DFT results

Calculations on a lanthanum atom occupying a strontium lattice site in PtMg₁₁Sr (C2/m) (1 in 4) with PBEsol yield a density of states within about 0.4 eV of the Fermi energy of 0.501 states/eV per atom.